Computed values

formula	symmetry	case	method	remark	result
B2 IrAl	Pm-3m	-	SevenNet-l3i5 (machine-learned potential)	-	bulk modulus K 237 GPa
HfGe2SiO8	No. 47	+1.5% uniaxial strain along [001]	DFT (LDA)	-	harmonic average of the effective mass of holes over crystal directions 1.844 m₀
Sr6GaN5	No. 193	-	MACE-MPA-0 (machine-learned potential)	-	E_f -0.64 eV atom⁻¹
Ba3TiO5	No. 140	-0.5% biaxial strain in the (110) plane	vdW-DF2	doubtful	harmonic average of the effective mass of holes over crystal directions 1.406 m₀
Mn3CoNi8	Pmmm	-	DFT-PBE	doubtful: it includes the strain energy of another functional's geometry	E_f -0.08 eV atom⁻¹
ZnSiN2 (zinc silicon nitride)	No. 160	-	DFT-PBEsol	-	lowest Γ-point phonon frequency excluding acoustic modes (imaginary reported as negative) 163.9 1/cm
MgZrO3 (magnesium zirconate)	No. 63	-	MACE-MPA-0 (machine-learned potential)	-	mean atomic volume 12.4 A^3/atom
HfSnS2Se2	No. 156	-0.75% uniaxial strain along [11-20]	r²SCAN+D3(BJ)	without LO-TO splitting	highest phonon wavenumber at q = 0 (without LO–TO splitting) 334 1/cm
CoNiCu2	No. 156	-2% biaxial strain in the (0001) plane	DFT-PBE	-	strain perpendicular to the (0001) plane 1.274 %
Nb3SnSe2S6	-	two-dimensional crystal, +6% biaxial strain in its plane	DFT-PBEsol	-	average distance from each atom to its closest neighbor 2.526 angstrom; thickness between the outermost atoms 3.137 angstrom; smallest first-neighbour distance of niobium 2.473 angstrom; longest center-to-vertex distance in the Nb coordination polyhedron 2.680 angstrom
Tl3AsS3	No. 160	at 1.5 GPa	GW (G0W0 from PBEsol)	-	theoretical energy gap 0.96 eV
Ni2ReSn	Fm-3m	-	DFT-r2SCAN	doubtful: it includes the strain energy of another functional's geometry	E_f 0.29 eV atom⁻¹
ordered SnGe1.5Si0.5N4	No. 8	-1.2% uniaxial strain along [001]	PW91	-	harmonic average of the effective mass of holes over crystal directions 0.863 m₀
beta-NaFeO2-type magnesium silicon nitride	-	+2% uniaxial strain along [100]	SevenNet-0 (machine-learned potential)	-	mean atomic volume 10.9 A^3/atom
CdSiAsF	No. 156	-	rev-vdW-DF2	-	E_f -0.49 eV atom⁻¹
LuSc2N3	No. 71	-	DFT-HSE06	-	theoretical minimum direct energy gap 1.736 eV
ordered Hf0.5Zr0.25Ti0.25Se2	No. 164	-1.2% biaxial strain in the (0001) plane	DFT (LDA)	-	electronic DOS in a window of about ±0.4 eV centered on the Fermi energy 0.229 states/eV per atom
ordered Sn0.125Ge0.125Si0.75	No. 38	+1.6% uniaxial strain along [010]	DFT-r2SCAN	-	a-axis length 3.956 angstrom; b-axis length 8.059 angstrom; lattice parameter c 11.17 angstrom; mass per unit volume 3.357 g cm⁻³; average distance from each atom to its closest neighbor 2.403 angstrom; smallest first-neighbour distance of tin 2.519 angstrom
H2SeO4	P212121	-	r²SCAN+D3(BJ)	-	longest center-to-vertex distance in the O coordination polyhedron 1.624 angstrom
Gd3Zn6Ga2	No. 107	-	PBE+U	-	a-axis length 9.516 angstrom; lattice parameter c 9.458 angstrom
CrTaTe4	No. 10	spins alternating (100) planes	vdW-DF-cx	-	electronic DOS in a window of about ±0.4 eV centered on the Fermi energy 0.407 states/eV per atom; highest spin moment of any atom 2.732 Bohr magnetons
2H-tungsten telluride	-	-	GW (G0W0 from LDA)	-	theoretical minimum direct energy gap 1.368 eV
1T-platinum ditelluride	-	-	r²SCAN+rVV10	-	electronic DOS in a window of about ±0.2 eV centered on the Fermi energy 0.392 states/eV per atom; mean Fermi velocity ⟨v_F⟩ 5.586 10⁵ m/s; arithmetic mean of the Voigt and Reuss shear moduli 34.21 GPa; E_Hill 85.28 GPa; second-order elastic constant C11 163.9 GPa; second-order elastic constant C12 53.02 GPa
SnSiGe2	Pm	-1.5% biaxial strain in the (100) plane	PW91	-	electronic DOS in a window of about ±0.4 eV centered on the Fermi energy 0.061 states/eV per atom